With r²SCAN+rVV10, we obtain for the reaction Al-O + NH3 → Al-NH2 + H-O of one molecule with one Al-O bond in glassy LaAlO3 (at one 1.79 Å bond picked as typical, with the attacked Al bonded to 4 O, and the leaving O to 2 Al and 1 La at angles of 93° and 126° to the bond, with the molecule beside it, before it reacts) (remark: a learned potential made the glass; other bonds change too) a r(Al_attacked–O_leaving) of 1.77 Å, a separation between the Al under attack and the incoming molecule's N of 3.63 Å, a distance between the N of the molecule and the transferred H of 1.07 Å and an interatomic distance between the departing O and the migrating H of 4.17 Å.
With r²SCAN+rVV10, we obtain for the reaction Al-O + HBr → Al-Br + H-O of one molecule with one Al-O bond in glassy Al3O3N (at one 1.74 Å bond picked for a low transition state, with the attacked Al bonded to 2 O and 2 N, and the leaving O to 3 Al at angles of 90° and 124° to the bond, in the product) (remark: a learned potential made the glass; other bonds change too; the molecule falls apart with no barrier; the attacked bond doesn't fully break) a r(Al_attacked–O_leaving) of 1.85 Å, a separation between the Al under attack and the incoming molecule's Br of 2.93 Å, a distance between the Br of the molecule and the transferred H of 2.79 Å and an interatomic distance between the departing O and the migrating H of 0.98 Å.